Simulation summary

According to r2SCAN+rVV10, NiGe(011)/Bi2O2Se(112) (remark: this method failed a lab check: work of separation) has an ideal work of separation of 1.33 J m⁻².
According to r2SCAN+rVV10, P-421m BaS3(100) on P42/mnm SnO2(110), fit 2 has an ideal work of separation of 1.44 J m⁻², a shortest distance across the interface of 2.51 Å and an interface dipole Δ of -1.20 eV.
At the r2SCAN+rVV10 level, Pnma YCuS2(001) on P-1 Mg2V2O7(001) shows an ideal work of separation of 0.372 J m⁻², a shortest distance across the interface of 1.99 Å and an interface dipole Δ of 0.279 eV.
At the r2SCAN+rVV10 level, Pm-3m TiRe(100) on Fm-3m TiC(100) shows an ideal work of separation of 6.10 J m⁻², a shortest distance across the interface of 1.99 Å and a ΔΦ (TiRe relative to TiC) of -0.175 eV.
At the r2SCAN+rVV10 level, R3c ZnSnO3(11-20) on P42/mnm MgF2(100) shows an ideal work of separation of 2.15 J m⁻², a shortest distance across the interface of 1.96 Å and an interface dipole Δ of -0.185 eV.
According to r2SCAN+rVV10, SrS2(100)/BaS(100), fit 2 has an ideal work of separation of 0.591 J m⁻², a shortest distance across the interface of 2.97 Å and an interface dipole Δ of 0.892 eV.
At the r2SCAN+rVV10 level, WSe2(0001)/NdSF(001) shows an ideal work of separation of 0.302 J m⁻², a shortest distance across the interface of 3.64 Å and an interface dipole Δ of -0.0349 eV.
At the r2SCAN+rVV10 level, InNbO4(010)/LiCl(100) shows an ideal work of separation of 0.997 J m⁻², a shortest distance across the interface of 1.95 Å and an interface dipole Δ of 0.386 eV.
At the r2SCAN+rVV10 level, ThTe(110)/cubic TaN(100) shows an ideal work of separation of 1.84 J m⁻², a shortest distance across the interface of 2.43 Å and a ΔΦ (ThTe relative to TaN) of -0.467 eV.
At the r2SCAN+rVV10 level, two-layer GeBi2Te4 (remark: this method failed a lab check: work of separation) shows a W_sep of 0.311 J m⁻².
At the r2SCAN+rVV10 level, BaO2(001)/ScAlN2(010) [wurtzite (10-10)] shows an ideal work of separation of 1.31 J m⁻², a shortest distance across the interface of 1.50 Å and an interface dipole Δ of -0.132 eV.
At the r2SCAN+rVV10 level, Ta(111)/In4Sn3O12(001) (remark: this method failed a lab check: work of separation) shows an ideal work of separation of 4.21 J m⁻².
At the r2SCAN+rVV10 level, YH2(111)/NdSb(100) shows an ideal work of separation of 1.21 J m⁻², a shortest distance across the interface of 2.41 Å and a ΔΦ (YH2 relative to NdSb) of -1.13 eV.
At the r2SCAN+rVV10 level, Pm-3n Nb3Te(111) on Pmn21 Cu2CdSiS4(010) (remark: this method failed a lab check: work of separation) shows an ideal work of separation of 2.26 J m⁻².
According to r2SCAN+rVV10, GaP(111)B/Bi2Te2Se(0001), fit 2 has an ideal work of separation of 0.425 J m⁻², a shortest distance across the interface of 2.65 Å and an interface dipole Δ of 0.484 eV.
At the r2SCAN+rVV10 level, Al(110)/RbNdSe2(10-14) (remark: this method failed a lab check: work of separation) shows an ideal work of separation of 0.564 J m⁻².
At the r2SCAN+rVV10 level, Mg2NF(101)/BaCO3(001) shows an ideal work of separation of 0.868 J m⁻², a shortest distance across the interface of 2.01 Å and an interface dipole Δ of 1.38 eV.
At the r2SCAN+rVV10 level, trigonal La2O3(01-11)/Sc2S3(001) shows an ideal work of separation of 1.14 J m⁻², a shortest distance across the interface of 1.90 Å and an interface dipole Δ of -1.29 eV.
At the r2SCAN+rVV10 level, Ag(100)/TlSe(110), fit 3 (remark: this method failed a lab check: work of separation) shows an ideal work of separation of 0.804 J m⁻².
At the r2SCAN+rVV10 level, RbBr(100)/ScAlN2(010) [wurtzite (10-10)] shows an ideal work of separation of 0.891 J m⁻², a shortest distance across the interface of 2.82 Å and an interface dipole Δ of -1.04 eV.
According to r2SCAN+rVV10, Fm-3m KI(110) on I-42d CuInS2(101) has an ideal work of separation of 0.517 J m⁻², a shortest distance across the interface of 2.85 Å and an interface dipole Δ of -1.57 eV.
According to r2SCAN+rVV10, Ag(111)/BaCu2O2(100) (remark: this method failed a lab check: work of separation) has an ideal work of separation of 1.05 J m⁻².
According to r2SCAN+rVV10, Bi2OS2(001)/SnTe(100) has an ideal work of separation of 0.390 J m⁻², a shortest distance across the interface of 3.11 Å and an interface dipole Δ of -0.114 eV.
At the r2SCAN+rVV10 level, R-3 MgTiO3(10-14) on R3m GeTe(11-20) shows an ideal work of separation of 0.574 J m⁻², a shortest distance across the interface of 1.90 Å and an interface dipole Δ of -0.102 eV.
At the r2SCAN+rVV10 level, Au(111)/hexagonal MoTe2(0001) (remark: this method failed a lab check: work of separation) shows an ideal work of separation of 0.836 J m⁻².
At the r2SCAN+rVV10 level, TaVO5(100)/TiO2(101) [P42/mnm] shows an ideal work of separation of 0.579 J m⁻², a shortest distance across the interface of 1.81 Å and an interface dipole Δ of 0.608 eV.
According to r2SCAN+rVV10, Pt(100)/Cu2ZnGeSe4(001) (remark: this method failed a lab check: work of separation) has an ideal work of separation of 1.81 J m⁻².
According to r2SCAN+rVV10, NbP(103)/PtGe2(110) has an ideal work of separation of 1.69 J m⁻², a shortest distance across the interface of 2.34 Å and a ΔΦ (NbP relative to PtGe2) of 0.614 eV.
According to r2SCAN+rVV10, Fm-3m Al(111) on P42/mnm TaO2(100) has an ideal work of separation of 1.40 J m⁻², a shortest distance across the interface of 1.81 Å and a ΔΦ (Al relative to TaO2) of -0.157 eV.
According to r2SCAN+rVV10, P63/mmc Ti3Al(0001) on P63/mmc Pt2Si3(0001) has an ideal work of separation of 3.54 J m⁻², a shortest distance across the interface of 2.38 Å and a ΔΦ (Ti3Al relative to Pt2Si3) of -0.0898 eV.
At the r2SCAN+rVV10 level, P63mc GaN(10-10) on I4/mmm SrO2(001) shows an ideal work of separation of 0.819 J m⁻², a shortest distance across the interface of 1.98 Å and an interface dipole Δ of 1.61 eV.
At the r2SCAN+rVV10 level, LaS(100)/Mg(0001) shows an ideal work of separation of 0.876 J m⁻², a shortest distance across the interface of 2.94 Å and a ΔΦ (LaS relative to Mg) of -1.81 eV.